{"compound": "C", "space_group": "Fd-3m", "system": "V migration by the interstitial mechanism, diamond-cubic, charge 0, unpaired electrons: 1", "method": "r2SCAN", "migration barrier for 3D diffusion [eV]": 2.11}